First-principles data

Crystal, System, Method, Remark, Result
bare Ru(0001), "C atom (bonded to 2 H, N and C; C-N 1.45 Å, C-C 1.53 Å) of intact adsorbed Hf(NEtMe)4, coverage 0.63 per nm²", PBEsol ΔSCF on r²SCAN+rVV10 geometries, "its lab check passed, but had no case like this; the hole is probably overscreened in this small cell; a charge-transfer final state, so the main line may lie higher", C 1s XPS peak position on a Fermi-referenced binding-energy scale calibrated with one measured line 286.06 eV
a-SiO2 functionalized with OH at 4.1 groups/nm², "C atom (in C12H34N4Zr; bonded to 2 H, N and C; one of 4 alike) of reacted Zr(NEtMe)4 (turned into C12H34N4Zr (with H2 from the slab, on O)), coverage = 0.69/nm2", PBEsol ΔSCF on r²SCAN+rVV10 geometries, "its lab check passed, but had no case like this; one small patch, and a learned potential made the glass; the surface is metastable, as it has a lower form; other products may be lower", "C 1s binding energy (referenced to the vacuum level of the adsorbate-free surface, calibrated to one measured line) 291.43 eV"
"hydroxylated monoclinic HfO2(-111) surface (2.3 terminal OH/nm², 2.3 bridging OH/nm²)", "C atom (bonded to 3 H and Al) of intact adsorbed AlMe2(OiPr), coverage = 0.76/nm2", PBEsol ΔSCF on r²SCAN+rVV10 geometries, "its lab check passed, but had no case like this", "C 1s binding energy (referenced to the vacuum level of the adsorbate-free surface, calibrated to one measured line) 287.96 eV"